Simulation summary

r2SCAN+rVV10 with HSE06 band edges predicts that Dy replacing Ba (DyBa) in CaAl2Si2-type As$_{2}$BaMg$_{2}$ in P$\bar{3}$m1, no. 164 (remark: 4f levels left out) has a transition level above valence band (+1/0) of 1.64 eV and a transition level below conduction band (+1/0) of 0.03 eV.
HSE06 gives S replacing N (SN) in tetragonal BrNTh in P4/nmm, no. 129 a transition level above valence band (+1/0) of 3.60 eV and a transition level below conduction band (+1/0) of 0.03 eV.